Calculated properties

We ran PBEsol+DMFT on ZnFeCo2 (No. 123) and found that its long-time d-shell moment in the paramagnet (maximum over sites) is 2.445 Bohr magnetons and its largest instantaneous d-electron local moment is 2.678 Bohr magnetons.
We ran PBEsol+DMFT on CuAgO2 (No. 12) and found that its long-time d-shell moment in the paramagnet (maximum over sites) is 0.207 Bohr magnetons, its largest instantaneous d-electron local moment is 0.796 Bohr magnetons and its effective mass enhancement is 1.365.
When FePt2Ni (P4/mmm) (+1% biaxial strain in the (001) plane, other dimensions held) is calculated with PBEsol+DMFT, the long-time d-shell moment in the paramagnet (maximum over sites) is 2.855 Bohr magnetons and the largest instantaneous d-electron local moment is 3.010 Bohr magnetons.
We ran PBEsol+DMFT on Ni2BaP2 (No. 139) and found that its long-time d-shell moment in the paramagnet (maximum over sites) is 0.058 Bohr magnetons, its largest instantaneous d-electron local moment is 1.010 Bohr magnetons and its effective mass enhancement is 1.182.
We ran PBEsol+DMFT on NbS (No. 187) and found that its long-time d-shell moment in the paramagnet (maximum over sites) is 0.103 Bohr magnetons, its largest instantaneous d-electron local moment is 1.719 Bohr magnetons and its effective mass enhancement is 1.120.
We ran PBEsol+DMFT on LaAgNiZn (R3m) and found that its long-time d-shell moment in the paramagnet (maximum over sites) is 0.065 Bohr magnetons, its largest instantaneous d-electron local moment is 0.956 Bohr magnetons and its effective mass enhancement is 1.133.
When MoSnS4 (No. 8) (+1.5% equibiaxial strain in (100)) is calculated with PBEsol+DMFT, the long-time d-shell moment in the paramagnet (maximum over sites) is 0.143 Bohr magnetons, the largest instantaneous d-electron local moment is 1.777 Bohr magnetons and the effective mass enhancement is 1.093.
When Nb2CSb (No. 194) (lattice fixed to that of Hf2CSb) is calculated with PBEsol+DMFT, the long-time d-shell moment in the paramagnet (maximum over sites) is 0.109 Bohr magnetons, the largest instantaneous d-electron local moment is 1.709 Bohr magnetons and the effective mass enhancement is 1.092.
We ran PBEsol+DMFT on CuAlCo3W (No. 139) and found that its long-time d-shell moment in the paramagnet (maximum over sites) is 0.456 Bohr magnetons, its largest instantaneous d-electron local moment is 1.441 Bohr magnetons and its effective mass enhancement is 1.554.
When NiPt2Co (No. 10) (+2.4% equibiaxial strain in (001)) is calculated with PBEsol+DMFT, the long-time d-shell moment in the paramagnet (maximum over sites) is 1.760 Bohr magnetons, the largest instantaneous d-electron local moment is 1.945 Bohr magnetons and the effective mass enhancement is 4.551.
When Zr2NiAl8 (P4/mmm) is calculated with PBEsol+DMFT, the long-time d-shell moment in the paramagnet (maximum over sites) is 0.030 Bohr magnetons, the largest instantaneous d-electron local moment is 0.935 Bohr magnetons and the effective mass enhancement is 1.013.
When Nb2VCN2 (Amm2) is calculated with PBEsol+DMFT, the long-time d-shell moment in the paramagnet (maximum over sites) is 0.189 Bohr magnetons, the largest instantaneous d-electron local moment is 1.707 Bohr magnetons and the effective mass enhancement is 1.192.